Calculated properties

| Compound | Space group | System | Method | E_vac − EF [eV] |
|---|---|---|---|---|
| tetragonal Ga2Ge2Te | I41/amd, no. 141 | (112) surface plane | r²SCAN | 4.71 |
| L12 ZrPt3 | Pm-3m, no. 221 | (211) surface plane | r²SCAN | 4.74 |